Simulation summary

Q: What does r2SCAN on r2SCAN+rVV10 geometries give for a Si atom (bonded to 3 O and C) of intact adsorbed (3-aminopropyl)triethoxysilane on amorphous SiO$_{2}$ with a surface fluorine density of 4.1 nm⁻² (0.69 nm⁻² coverage) (remark: one small patch, and a learned potential made the glass; the surface is metastable, as it has a lower form)?
A: The Si Bader charge (ground state) is 3.09 e, the q$_{Bader}$(Si) with the core hole (hole charge included) is 2.93 e and the number of electrons gained by the adsorbate on core-hole formation from Bader analysis, which overestimates the charge transfer is 0.07.

Q: What does r2SCAN+rVV10 give for an orthorhombic (Pca2_1) Hf$_{0.5}$Zr$_{0.5}$O$_{2}$(001) ferroelectric capacitor with Mo(110) electrodes at zero bias (8 cation planes, ordered alloy, coherently strained bcc Mo, abrupt single-domain, P (vs cubic fluorite) from bottom to top, O_i between cation planes 3 and 4 from the bottom, 1 per 79 Å², neutral cell) (remark: not checked against measurements)?
A: The formation energy of the inserted oxygen atom relative to O$_{2}$ at 0 K, uncorrected is 1.37 eV, the defect-induced Bader electron gain of the bottom electrode's own atoms is 0.00, the electron donation from the defect to the top electrode (TE) atoms by Bader partitioning is 0.00 and the Bader charge of the added O is -0.72 e.

Task: estimate the DFT (PBEsol) result for HfO$_{2}$:Ga,V (9.38 and 9.38 cat%, respectively) in the monoclinic P21/c phase (fully relaxed Hf$_{26}$Ga$_{3}$V$_{3}$O$_{64}$ supercell, one special quasi-random structure) (remark: not checked against measurements).
Answer: tr(ε$_{∞}$)/3 5.29

Q: What does ωB97X-D3(BJ) give for an intermediate formed when PH$_{3}$ oxidatively adds to Ni(CO)$_{3}$ in the gas phase to afford NiH(PH$_{2}$)(CO)$_{3}$ (on the singlet surface, new bonds made with the old ones still present)?
A: The interatomic distance R(P-H) for the bond cleaved during the reaction is 1.48 Å, the Mayer bond order of the reaction's scissile P–H bond is 0.77, the r(Ni–P) for the bond made in the reaction is 2.50 Å, the Ni-P Mayer bond order (bond formed by the reaction) is 0.38, the r(Ni–H) for the bond made in the reaction is 1.75 Å and the Ni-H Mayer bond order (bond formed by the reaction) is 0.21.

Task: estimate the r2SCAN meta-GGA result for Be on Al's site in α-Al2O3 in R-3c (net spin 1 μB at charge 0 and 0 μB at charge -1).
Answer: configuration-coordinate difference ΔQ between the q = 0 and q = -1 equilibrium geometries 1.27 amu^½ Å and maximum atomic displacement between charge states 0 and -1 0.13 Å

Q: What does r2SCAN+rVV10 give for atomic N adsorbed on hydroxylated tetragonal SrTiO3(001), SrO-ended, with 3.3 OH that bridge two Sr and 3.3 lattice OH per nm² (adsorbate density 0.83 nm^-2) (remark: not checked against measurements; the real surface's reconstruction is left out; the surface is metastable, as it has a lower form; a bond of the surface opens)?
A: The adsorption energy (negative if bound) is -1.79 eV and the E$_{ads}$ (vs. ½ N$_{2}$) is 3.01 eV.

Task: estimate the LAK on r2SCAN geometries result for an In atom (bonded to 5 O at 2.08 to 2.16 Å) in amorphous In-Zn oxide (In:Zn = 2:1) (defect-free, quenched sample 7) (remark: such values missed their lab check, which had only other elements; a learned potential made the glass).
Answer: C_Q(¹¹⁵In) -75 MHz

Q: What does PBE0-D3(BJ)//ωB97X-D3(BJ) give for gaseous MoCl2F2 (remark: the singlet is spin-contaminated, so the true gap may be twice this)?
A: The ΔE(triplet → singlet) is 36.7 kJ mol⁻¹.

Task: estimate the r2SCAN meta-GGA result for the H–Ti complex ($\mathrm{H_{i}}$–$\mathrm{Ti_{Hf}}$) in polar orthorhombic HfO$_{2}$ in Pca2$_{1}$, no. 29 (charge 0, C1 symmetry, local vibrational mode: the 3rd highest of 3, a bend or wag of H across its bond to O) (remark: may lie within the host's longitudinal optical band).
Answer: harmonic wavenumber ν̃ 795 cm⁻¹

Q: What does r2SCAN meta-GGA give for an O vacancy near the Si(110)/nitrided SiO$_{2}$ interface (3.4 Å into the amorphous SiO$_{2}$ from interface 1, site bonded to 2 Si, E$_{F}$ at the VBM of Si, vs. O$_{2}$ molecules) (remark: one site in one model; not checked against measurements)?
A: The defect formation energy in charge state +2 is 7.73 eV, the defect formation energy in charge state +1 is 7.44 eV and the defect formation energy in charge state 0 is 5.66 eV.

Q: What does PBEsol ΔSCF on r2SCAN+rVV10 geometries give for a surface Mo atom (bonded to 2 O and 10 Mo, and to O of the adsorbate; 1.1 Å below the adsorbate-free surface's top heavy atom) beside reacted dicobalt hexacarbonyl tert-butylacetylene (rearranged) on half-monolayer (2×1) phase of O in triply coordinated sites on Mo(110) (0.55 nm⁻² coverage) (remark: its lab check passed, but had no case like this; other products may be lower)?
A: The BE(Mo 3d5/2) relative to the Fermi edge with single-line experimental calibration is 228.36 eV and the ΔBE(Mo 3d5/2) vs. the substrate peak is 0.46 eV.

Q: What does HSE06 hybrid DFT give for a Sb substitutional on N in AlN (charge +1, spin 1/2, about C3v symmetry, nucleus: N with 4 Al at 1.87 to 1.90 Å, 3.07 Å from the atom with the most spin, mean of 3 alike)?
A: The principal component of A(¹⁴N) with the smallest absolute value is 9.12 MHz, the ¹⁴N principal hyperfine coupling constant (middle by magnitude) is 9.17 MHz, the ¹⁴N HFC tensor principal value of greatest magnitude is 20.9 MHz and the core spin-polarisation contribution to the ¹⁴N Fermi contact term is -3.71 MHz.

Q: What does RPBE give for diffusion of the interstitial H along the coincidence interface of tetragonal WSi2(110) with Ta-terminated WC-type TaN(0001) (domain-matched at 4:9 surface unit cells, 0.2° twist, TaN carrying strains of 3.1% and 2.3%) (remark: the same calculation in r2SCAN missed its lab check; an idealized interface)?
A: The segregation energy relative to the same defect in bulk WSi$_{2}$ (negative = favourable) is -1.35 eV.

Q: What does rev-vdW-DF2 give for AlCl3* → AlCl2* + Cl* on Al-precovered Al/Sc-terminated Al3Sc(111) (16.4 Al/nm²) (periodic surface cell of 1.16 square nanometres) (remark: this method missed its lab check on clean surfaces' barriers; the surface itself rearranges; an adsorbed state may be short-lived; further bonds break past the saddle)?
A: The transition-state energy relative to the adsorbed reactant is 0.50 eV.

Q: What does LAK with a full core hole on r2SCAN geometries give for an O atom (neighbours Ga at 1.82 Å (which has 4 O), Ga at 1.85 Å (4 O), In at 2.16 Å (6 O); 3.89 Å from the defect) at an O vacancy (charge +2; the missing O was bonded to 1 In and 2 Ga; nearest metals Ga at 2.1 Å, Ga at 2.2 Å, In at 2.9 Å, In at 3.3 Å and Ga at 3.4 Å) in amorphous indium gallium oxide with an atomic In:Ga ratio of 1:2 (convolved with a 1 eV broadening function, energies calibrated on the observed peak of ZnO) (remark: such values missed their lab check; a learned potential made the glass)?
A: The O K-edge absorption onset at a cross section of 0.25 Mb is 532.55 eV, the center of gravity of the O K-edge absorption from 528 to 548 eV is 538.70 eV, the 1st peak energy in O K-XANES (of 4 peaks) is 534.3 eV, the energy of the 2nd of 4 peaks in the O K-edge XANES is 536.6 eV, the hν at O K-edge XAS peak 3 of 4 is 539.1 eV and the photon energy of the 4th of 4 absorption maxima at the oxygen K edge is 540.7 eV.

Task: estimate the RPBE on r2SCAN geometries result for vacancy-assisted Be migration in tetragonal Si$_{2}$W in I4/mmm, no. 139 (on the Si sublattice, in a pair with one Si vacancy) (remark: not checked against measurements; activation energies built on it missed their lab check).
Answer: migration energy in the (001) plane 0.65 eV, upper bound on the migration barrier for three-dimensional diffusion 1.45 eV and E$_{saddle}$,max (solute hops) − E$_{min}$ (solute–vacancy pair) 0.65 eV